formula  space group  theory  electronic density of states near the Fermi level (within about 0.4 eV) [states/eV per atom]
Nb3Mo3PbGe  R3  WC  0.487